{"compound": "Cs2RbAl2AsSe3", "space_group": "Pnma", "method": "r2SCAN+rVV10", "density [g/cm³]": 4.03, "energy above competing phases [meV/atom]": 22, "cohesive energy [eV/atom]": 3.56}
{"compound": "Mg5Ag9", "space_group": "Cm", "method": "DFT (LDA)", "shear modulus [GPa]": 36, "Young's modulus [GPa]": 95}
{"compound": "Cu7HfGeMo3O20", "space_group": "P1", "method": "DFT-HSE06", "remark": "the magnetic order is undecided", "net moment [μB per atom]": 0.22}
{"compound": "Al3O3(PO4)", "space_group": "C2", "method": "DFT-HSE06", "calculated band gap [eV]": 6.37}
{"compound": "Sc4TaC4(11-2) slab", "space_group": "C2/m", "method": "DFT-PBEsol", "surface energy [J/m²]": 1.43}
{"compound": "YBi2ScO8", "space_group": "C2/c", "method": "r2SCAN+rVV10", "shear modulus [GPa]": 67, "Young's modulus [GPa]": 173}
{"compound": "Zr4Co7Cu", "space_group": "R-3m", "method": "DFT-r2SCAN", "density [g/cm³]": 8.23, "cohesive energy [eV/atom]": 5.17, "states at Fermi level [per eV per atom]": 0.818}
{"compound": "FeTaO4", "space_group": "I41md", "method": "r2SCANh", "net moment [μB per atom]": 0.00}
{"compound": "Pt5Si4", "space_group": "P-3m1", "method": "DFT-r2SCAN", "volume [Å³ per atom]": 16.1}
{"compound": "PbZn31Te32", "space_group": "P-43m", "method": "r2SCAN+rVV10", "energy of formation [eV per atom]": -0.51}
{"compound": "Hf5NbC6", "space_group": "C2/m", "system": "slab: large", "method": "RPBE", "adsorption energy of H by RPBE [eV]": -0.23}
{"compound": "Y4N2Te3", "space_group": "C2/m", "method": "DFT-HSE06", "calculated band gap [eV]": 1.15}
{"compound": "A15 Ta3Sn", "method": "DFT-PBEsol", "mean surface energy of the equilibrium shape [J/m²]": 2.17, "flatness of the equilibrium shape": 1, "elongation of the equilibrium shape": 1, "sphericity of the equilibrium shape": 0.97, "formation energy of a 5 nm particle [eV per atom]": 0.225}
{"compound": "Dy2Mn3Sb3O14", "space_group": "C2/m", "method": "r2SCAN+U", "energy of formation [eV per atom]": -2.35}
{"compound": "GaAl2As3", "space_group": "Cc", "system": "interstitial H", "method": "DFT-r2SCAN", "binding energy of one added H atom [eV]": -1.95, "volume that one added H atom takes up [Å³]": -0.1, "change of the cell's net moment with one H atom added [μB]": 0.00}
{"compound": "NaMo2O5", "space_group": "C2/m", "method": "DFT-r2SCAN", "net moment [μB per atom]": 0.00}